Computed values

Crystal & Case & Functional & Remark & Result \\
\hline
amorphous Ga-Zn oxide (Ga:Zn = 2:1) & O atom (bonded to 2 Ga and 1 Zn at 1.81 to 2.04 Å), defect-free, quenched sample 2 & r2SCAN & such values missed their lab check; a learned potential made the glass & quadrupole coupling C_Q of ¹⁷O 4.02 MHz; field-gradient asymmetry η 0.58 \\
amorphous oxide of In and Zn in the atomic ratio 1:1 & O atom (bonded to 2 In and 2 Zn; 3.23 Å from the defect) at an O vacancy holding one H (charge +1; as H on metal; the missing O was bonded to 3 In and 1 Zn; nearest metals In at 2.0 Å, In at 2.3 Å, In at 2.5 Å, Zn at 2.6 Å and Zn at 2.6 Å) & r2SCAN & such values missed their lab check; a learned potential made the glass & quadrupole coupling C_Q of ¹⁷O -2.14 MHz; field-gradient asymmetry η 0.88 \\
amorphous oxide of In and Zn in the atomic ratio 5:1 & O atom (bonded to 3 In at 2.03 to 2.14 Å), defect-free, melt-quenched sample 2 & LAK on r2SCAN geometries & such values missed their lab check; a learned potential made the glass & quadrupole coupling C_Q of ¹⁷O 4.85 MHz \\
a-InGaZnO$_4$ at a low density of 5.53 g/cm³ & O atom (bonded to 3 In and 1 Zn; 3.35 Å from the defect) at an O vacancy holding one H (charge +1; as H on metal; the missing O was bonded to 1 Ga and 2 Zn; nearest metals Ga at 1.7 Å, Zn at 2.0 Å, Ga at 3.0 Å, Zn at 3.1 Å and Ga at 3.7 Å) & HSE06 on r2SCAN geometries & such values missed their lab check; a learned potential made the glass & quadrupole coupling C_Q of ¹⁷O -2.61 MHz \\
amorphous indium gallium zinc oxide with an atomic ratio of In:Ga:Zn = 1:1:2 & O atom (bonded to 2 In and 1 Zn; 3.12 Å from the defect) at an O vacancy holding two H (charge +2; as one H on metal and a hydroxyl; the missing O was bonded to 2 In and 2 Zn; nearest metals Zn at 1.8 Å, In at 2.1 Å, In at 2.4 Å, Zn at 3.0 Å and Ga at 3.4 Å) & r2SCAN & such values missed their lab check; a learned potential made the glass & quadrupole coupling C_Q of ¹⁷O 5.61 MHz; field-gradient asymmetry η 0.43 \\
amorphous indium gallium zinc oxide with an atomic ratio of In:Ga:Zn = 4:1:1 & O atom (bonded to 3 In and 1 Zn at 2.07 to 2.25 Å), defect-free, melt-quenched sample 2 & r2SCAN with semicore states & such values missed their lab check; a learned potential made the glass; the sign means little, as η is near 1 & quadrupole coupling C_Q of ¹⁷O 2.49 MHz \\
amorphous In-Ga oxide (In:Ga = 3:1) & O atom (of a hydroxyl; neighbours Ga at 1.91 Å (which has 5 O), Ga at 1.95 Å (5 O); H at 0.978 Å; 0.98 Å from the defect) at interstitial H (charge +1; as a hydroxyl; nearest metals Ga at 2.4 Å, In at 2.5 Å, Ga at 2.5 Å, In at 2.6 Å and In at 3.3 Å) & r2SCAN & such values missed their lab check; a learned potential made the glass; the sign means little, as η is near 1 & quadrupole coupling C_Q of ¹⁷O 6.68 MHz; field-gradient asymmetry η 0.79 \\
amorphous In-Ga-Zn oxide (In:Ga:Zn = 4:2:3) & O atom (bonded to 1 In, 1 Ga and 2 Zn; 3.99 Å from the defect) at an O vacancy holding one H (charge -1; as H on metal; the missing O was bonded to 3 In and 1 Zn; nearest metals In at 2.2 Å, In at 2.2 Å, Zn at 2.3 Å, In at 2.3 Å and Ga at 3.2 Å) & HSE06 on r2SCAN geometries & such values missed their lab check; a learned potential made the glass; it may ionize in a larger cell; metals trap two of the electrons, and in HSE06 such forms are almost never as stable as charge +1 & quadrupole coupling C_Q of ¹⁷O 3.68 MHz \\
amorphous oxide of In and Ga in the atomic ratio 1:1 & O atom (bonded to 2 In and 1 Ga; 2.81 Å from the defect) at interstitial H (charge +1; as a hydroxyl; nearest metals Ga at 2.4 Å, Ga at 2.5 Å, In at 2.5 Å, In at 2.6 Å and Ga at 3.1 Å) & HSE06 on r2SCAN geometries & such values missed their lab check; a learned potential made the glass & quadrupole coupling C_Q of ¹⁷O 4.77 MHz \\
amorphous In-Ga oxide (In:Ga = 1:2) & O atom (bonded to 1 In and 2 Ga; 2.59 Å from the defect) at an O vacancy holding two H (charge 0; as two H on metals; the missing O was bonded to 4 Ga; nearest metals Ga at 1.6 Å, Ga at 2.1 Å, Ga at 2.3 Å, Ga at 2.3 Å and Ga at 3.2 Å) & LAK on r2SCAN geometries & such values missed their lab check; a learned potential made the glass & quadrupole coupling C_Q of ¹⁷O 4.50 MHz \\
amorphous indium gallium zinc oxide with an atomic ratio of In:Ga:Zn = 3:1:1 & O atom (bonded to 3 In and 1 Ga; to 3 In and 1 Zn without the defect; 3.85 Å from the defect) at an O vacancy holding one H (charge +1; as H on metal; the missing O was bonded to 1 In and 3 Zn; nearest metals Zn at 2.0 Å, Zn at 2.1 Å, Zn at 2.4 Å, In at 2.5 Å and In at 3.0 Å) & LAK on r2SCAN geometries & such values missed their lab check; a learned potential made the glass & quadrupole coupling C_Q of ¹⁷O -1.20 MHz \\
amorphous In-Ga-Zn oxide (In:Ga:Zn = 1:4:1) & O atom (bonded to 2 Ga and 1 Zn; 3.44 Å from the defect) at an O vacancy holding two H (charge 0; as two H on metals; the missing O was bonded to 3 Ga; nearest metals Ga at 1.8 Å, Ga at 2.0 Å, Ga at 2.4 Å, Ga at 2.8 Å and Zn at 3.2 Å) & r2SCAN & such values missed their lab check; a learned potential made the glass & quadrupole coupling C_Q of ¹⁷O 5.02 MHz; field-gradient asymmetry η 0.67 \\
amorphous Ga$_2$O$_3$ (a-Ga$_2$O$_3$) & O atom (bonded to 3 Ga; 3.30 Å from the defect) at interstitial H (charge +1; as a hydroxyl; nearest metals Ga at 2.5 Å, Ga at 2.6 Å, Ga at 2.6 Å, Ga at 3.2 Å and Ga at 3.3 Å) & r2SCAN & such values missed their lab check; a learned potential made the glass & quadrupole coupling C_Q of ¹⁷O 3.21 MHz; field-gradient asymmetry η 0.65 \\
amorphous In-Ga-Zn oxide (In:Ga:Zn = 3:1:2) & O atom (bonded to 2 In, 1 Ga and 1 Zn; 3.53 Å from the defect) at interstitial H (charge +1; as a hydroxyl; nearest metals Zn at 2.3 Å, Ga at 2.4 Å, Zn at 2.7 Å, In at 2.8 Å and Ga at 2.9 Å) & HSE06 on r2SCAN geometries & such values missed their lab check; a learned potential made the glass & quadrupole coupling C_Q of ¹⁷O 2.09 MHz \\
amorphous In-Ga-Zn oxide (In:Ga:Zn = 2:2:1) & O atom (of a hydroxyl; neighbours Ga at 1.89 Å (which has 4 O), In at 2.17 Å (6 O); H at 0.994 Å; 0.99 Å from the defect) at interstitial H (charge +1; as a hydroxyl; nearest metals Ga at 2.4 Å, In at 2.5 Å, Ga at 2.7 Å, Ga at 2.8 Å and In at 3.2 Å) & HSE06 on r2SCAN geometries & such values missed their lab check; a learned potential made the glass; the sign means little, as η is near 1 & quadrupole coupling C_Q of ¹⁷O 5.30 MHz; field-gradient asymmetry η 0.90 \\
amorphous indium gallium zinc oxide with an atomic ratio of In:Ga:Zn = 2:1:1 & O atom (bonded to 3 In; 2.06 Å from the defect) at interstitial H (charge +1; as a hydroxyl; nearest metals Zn at 2.5 Å, In at 2.6 Å, In at 2.7 Å, In at 2.9 Å and In at 3.2 Å) & LAK on r2SCAN geometries & such values missed their lab check; a learned potential made the glass & quadrupole coupling C_Q of ¹⁷O 3.37 MHz \\